{"compound": "Sn₂Pb₄Se₅Te", "space_group": "P3m1", "system": "+3.6% shear strain between [1-100] and [11-20]", "method": "PET-OMAD-S (machine-learned potential)", "total energy per atom referenced to zero strain [meV/atom]": 2.970, "shearing stress [GPa]": 0.922}
{"compound": "Ti3TaC2N2", "space_group": "R-3m", "system": "+1.5% biaxial strain in the (10-10) plane", "method": "PET-OMAD-S (machine-learned potential)", "total energy per atom referenced to zero strain [meV/atom]": 6.864, "mean in-plane stress σ∥ (positive = tensile) [GPa]": 7.337}
{"compound": "HfTi2PdNi3P4", "space_group": "Pm", "system": "+1% biaxial strain in the (001) plane", "method": "PET-MAD-S 1.6 (machine-learned potential)", "total energy per atom referenced to zero strain [meV/atom]": 2.364, "mean in-plane stress σ∥ (positive = tensile) [GPa]": 2.632}
{"compound": "Ag₅ZrLu₄", "space_group": "P4/mmm", "system": "+3.6% shear strain between [001] and [110]", "method": "SevenNet-0 (machine-learned potential)", "total energy per atom referenced to zero strain [meV/atom]": 2.096, "shearing stress [GPa]": 0.831}
{"compound": "TiPdAu6", "space_group": "C2/m", "system": "+2% uniaxial strain along [100], other dimensions held", "method": "SevenNet-0 (machine-learned potential)", "total energy per atom referenced to zero strain [meV/atom]": 3.271, "applied uniaxial stress (σ > 0 for tension) [GPa]": 2.904}
{"compound": "Pt", "space_group": "R3̄m", "system": "-2% biaxial strain in the (0001) plane", "method": "MEAM (force field)", "total energy per atom referenced to zero strain [meV/atom]": 14.68, "mean in-plane stress σ∥ (positive = tensile) [GPa]": -8.123}
{"compound": "InPt₂Cr", "space_group": "P4/mmm", "system": "+2.4% biaxial strain in the (001) plane, other dimensions held", "method": "MACE-MPA-0 (machine-learned potential)", "total energy per atom referenced to zero strain [meV/atom]": 17.96, "mean in-plane stress σ∥ (positive = tensile) [GPa]": 6.796}
{"compound": "C₈H₆S₂", "space_group": "P2₁/c", "system": "+1.2% shear strain between [001] and [010]", "method": "rVV10", "total energy per atom referenced to zero strain [meV/atom]": 0.048, "shearing stress [GPa]": 0.078}